DFT results

1. a-InGaZnO$_4$ (cooling rate 270 K/ps), O atom (bonded to 2 In and 1 Zn at 1.86 to 2.08 Å), non-defective cell, melt-quench realization 2: r2SCAN with semicore states (remark: such values missed their lab check; a learned potential made the glass) ¹⁷O quadrupole coupling C_Q (eQV_zz/h) 4.66 MHz